Computed values

N on O's site in amorphous InGaZnO4 (cooled at 270 K/ps), mean over sites, Fermi level at the conduction band minimum, against ½N2 and ½O2 by HISS (remark: a learned potential made the glass; not checked against measurements, and a related check on crystals missed; a single hole may be bound too weakly) → formation energy at charge 0 4.88 eV
CHOH adsorbed on Ru(0001) precovered with 1.3 PhEt per nm², 1.59 nm² cell, PhEt: ethylbenzene by optB88-vdW//rev-vdW-DF2 (remark: the same calculation in rev-vdW-DF2 missed its lab check on clean surfaces; an adsorbed state may be short-lived) → formation energy (gas-phase references: CH4, H2O, H2) 1.35 eV
single Mo atom adsorbed on Mo(110) with 10.7 preadsorbed O atoms per nm², 1.12 nm² surface supercell by RPBE//rev-vdW-DF2 (remark: the same calculation in rev-vdW-DF2 missed its lab check on clean surfaces; the layer has a lower arrangement that the search missed) → formation energy referenced to solid Mo 1.68 eV, coverage-induced change in adsorption energy from the clean surface (positive if weaker) 0.69 eV